Simulation summary

We ran r²SCAN on Cu4AlInS6 in Cm (+1% uniaxial strain along [001]) and found that its lattice constant a is 6.528 angstrom, its unit-cell parameter b is 11.31 angstrom, its unit cell dimension c is 6.590 angstrom, its density is 4.282 g/cm^3, its ⟨d_NN⟩ is 2.280 angstrom and its shortest bond length from Cu to its first coordination sphere is 2.250 angstrom.
When MgCdGe2As4 in C2 (C2 order) is calculated with HSE, the heat of formation is -0.25 eV per atom.